F1 La1 O3 Se1 [#2], -4.5% uniaxial strain along [001], other dimensions held by r2SCAN (remark: without LO-TO splitting) → highest zone-center phonon 866 cm⁻¹
Mg1 Pb3 Sn1 Te5 [#160] by PET-OMAD-S (machine-learned potential) (remark: without LO-TO splitting) → highest zone-center phonon 202 cm⁻¹
S5 Se1 Sn3 [#156], +1.5% biaxial strain in the (0001) plane, other dimensions held by r²SCAN+D3(BJ) (remark: without LO-TO splitting) → highest zone-center phonon 345 cm⁻¹
Ca1 Cd1 O1 S1 [#186], on the lattice of CaCdOSe by HSE06 (remark: without LO-TO splitting) → highest zone-center phonon 522 cm⁻¹
Cs1 I2 [#12], +6.75% shear strain between [010] and [100] by MACE-MPA-0+D3(BJ) (machine-learned potential) (remark: without LO-TO splitting) → highest zone-center phonon 174 cm⁻¹
Cd5HgS4Se2 [P3m1] by PBEsol (remark: without LO-TO splitting) → highest zone-center phonon 290 cm⁻¹
Ir1 Mg1 Ta1 Zn1 [#216] by optB88-vdW (remark: without LO-TO splitting) → highest zone-center phonon 294 cm⁻¹
Ca1 F6 Lu1 Na1 [#143] by r2SCAN (remark: without LO-TO splitting) → highest zone-center phonon 443 cm⁻¹
Pd1 Rb2 Se1 Te1 [#44] by LDA (remark: without LO-TO splitting) → highest zone-center phonon 223 cm⁻¹
Au1 Lu1 Pt1 Rh1 [#47], on the lattice of ScRhPtAu by HSE06 (remark: without LO-TO splitting) → highest zone-center phonon 197 cm⁻¹
L10 CoPt [#123] by PBEsol (remark: without LO-TO splitting) → highest zone-center phonon 225 cm⁻¹
Cu1 Hg2 In1 Se4 [#82], +0.5% biaxial strain in the (001) plane by PBEsol (remark: without LO-TO splitting) → highest zone-center phonon 208 cm⁻¹